DFT results

Hf-Rh-Zn compound HfRh6Zn5 (Cmmm)
functional: r²SCAN
R at λ = 450 nm: 48 %
R at λ = 550 nm: 50 %
R at λ = 633 nm: 51 %
R at λ = 650 nm: 51 %